| Compound | Space group | Case | Method | Remark | Result |
|---|---|---|---|---|---|
| NaFeS₂O₈ | C2/m, monoclinic | - | MS-PBEl | not the ground state | largest on-site spin moment 4.175 μB |
| PdSe₆Cl₂ | P2₁/c, monoclinic | As incorporated on the Se sublattice (As(Se)) (site 1 of 3), substitution level 1/24 | r²SCAN+rVV10 | - | a 4.274 Å; unit-cell edge length b 8.506 Å; c 12.97 Å; avg. dopant–NN distance (2 neighbors) 2.411 Å; change in cell volume per atom -0.160 % |
| lithium tungsten oxide(IV) | - | (100) surface, t_film = 9.8 Å | DFT (PBEsol) | - | CBM depth below vacuum 2.08 eV |
| MnGa₂O₄ (manganese gallate) | I-4, tetragonal | Fe incorporated on the Mn sublattice (Fe(Mn)), substitution level 1/5 | hybrid DFT (HSE06) | doubtful | calculated maximum gap around the Fermi energy 1.616 eV |
| Pt3Ag2 | - | (0001) film, about 12 Å thick, with Ni for the outermost Pt | rev-vdW-DF2 | - | E_vac − EF 5.21 eV |
| Mg₂ScCu intermetallic | I4/mmm, tetragonal | (100) surface, t_film = 11.1 Å | DFT (r2SCAN) | - | surface energy σ 1.10 J m⁻² |
| scandium indium aluminum nitride Sc₃In₂AlN₆ | Pmm2, orthorhombic | - | DFT (r2SCAN) | - | a 3.164 Å; unit-cell edge length b 4.521 Å; c 9.507 Å |
| Cu₂GeSeTe₂ | Imm2, orthorhombic | - | DFT (PBEsol) | - | ΔEf -0.08 eV atom⁻¹ |